1. NbZr₂TiN₂ [Amm2]: r2SCAN meta-GGA R(589 nm) 49.71 %, refractive index at a wavelength of 589 nm 3.263, k (589 nm) 2.790, refractive index at a wavelength of 193 nm 1.843, k (193 nm) 2.234